Relaxed structures from a DFT study of the gas-phase ligand exchange MoBr4 + AlI3 → MoBr3I + AlBrI2

They can include metastable forms and fragments. Learned potentials proposed many of the starting structures.

The products' complex (1 Al, 4 Br, 3 I and 1 Mo atoms, triplet), relaxed in ωB97X-D3(BJ):
9
pbc="F F F"
Mo 0.22 -1.353 0.624
Br 0.019 -3.567 -0.284
Br 0.355 -0.448 -1.7
Br 0.603 1.208 1.31
Br 1.987 -1.824 2.118
Al -0.085 1.791 -0.854
I 1.448 3.335 -1.954
I -2.499 2.13 -0.985
I -2.048 -1.272 1.727

An intermediate (1 Al, 4 Br, 3 I and 1 Mo atoms, triplet), relaxed in ωB97X-D3(BJ):
9
pbc="F F F"
Mo 0.449 0.583 1.367
Br 0.775 2.825 2.168
Br 2.693 0.119 0.844
Br -0.39 -0.298 3.395
Br -0.187 -1.811 0.33
Al -0.705 -0.803 -1.722
I 1.256 -0.602 -3.162
I -1.05 1.545 -0.592
I -2.84 -1.56 -2.627
